Simulation summary

We ran PBEsol on HSE06 geometries on a hafnium–carbon defect pair (Hf_Si–C_Si) in α-quartz O2Si [P3221] (q = +1, S = 1/2, approximately C1 symmetry) and found that its total spin population on the C atoms is 0.00 electrons, its total spin population on the Hf atoms is 0.00 electrons, its total spin population on the O atoms is 1.01 electrons and its total spin population on the Si atoms is -0.01 electrons.

We ran PBEsol on HSE06 geometries on a zirconium–silicon defect pair (Zr_Hf–Si_Hf) in monoclinic HfO2 (charge -1, spin 1/2, about C1 symmetry, nucleus: Si with 3 O at 1.67 to 1.70 Å, part of the defect and with the most spin) and found that its atomic spin population (Voronoi partitioning) is 0.562 electrons.